According to r2SCAN+rVV10, BaInBi4 (F-43m) has a barium electric field gradient (V<sub>zz</sub>) of 0.00 ×10²¹ V/m², an indium electric field gradient (V<sub>zz</sub>) of 0.00 ×10²¹ V/m², a bismuth electric field gradient (V<sub>zz</sub>) of 42.5 ×10²¹ V/m², an electric field gradient asymmetry η at the bismuth nucleus of 0.00, a Bi quadrupolar coupling constant C<sub>Q</sub> (absolute value) of 433 MHz and a highest nuclear quadrupole resonance frequency of bismuth of 72.2 MHz.

According to r2SCAN meta-GGA, Nb<sub>3</sub>AuSn (P2<sub>1</sub>/m) has a tin electric field gradient (V<sub>zz</sub>) of -14.2 ×10²¹ V/m² and an electric field gradient asymmetry η at the tin nucleus of 0.96.